Simulation summary

* SnSSe, sheet: BLYP computed band gap 0.91 eV
* InYAlN3 (space group No. 8): PBE mean distance from the Y site to its 4 nearest neighbours 2.233 Å